Calculated properties

At the GGA-PBEsol level, rhombohedral AlF$_{3}$ (under biaxial strain of +2% in the (0001) plane) (remark: without LO-TO splitting) shows an ω$_{max}$(Γ) of 698 cm^-1.